[hybrid DFT (HSE06)] Ba₂InO₃F (P4/nmm): magnetic moment = 0.0 μB/atom
[DFT (r2SCAN)] Nb₆Ni₆Zn (R-3m): shear modulus = 95 GPa, Young's modulus = 247 GPa
[r²SCAN+rVV10] KZnP (P6₃/mmc): magnetic moment = 0.0 μB/atom
[G0W0 with spin-orbit coupling] ZnBeTe₂ (I-42d): calculated band gap = 2.9 eV